{"compound": "tetragonal Ga4Al4P3N5", "space_group": "#121", "method": "PBEsol", "calculated energy band gap [eV]": 0.00}
{"compound": "tetragonal W2Ni", "space_group": "#139", "system": "(1 0 1) slab, film 8.9 angstroms in thickness", "method": "PBE", "density of electronic states g(E) within roughly 0.2 eV on either side of the Fermi level [states/eV per atom]": 0.843}
{"compound": "InAs", "system": "neutral vacancy on the As sublattice, 32-atom supercell", "method": "PBE", "remark": "doubtful: the moment doesn't fit the electron count, so bands are partly filled on this k-mesh", "total magnetic moment per cell [μB]": 0.748, "maximum local spin moment [μB]": 0.043}
{"compound": "rhombohedral LaAlH6", "space_group": "#166", "system": "(11-20) slab, film 12.9 angstroms in thickness", "method": "r2SCAN", "calculated minimum direct band gap [eV]": 3.262}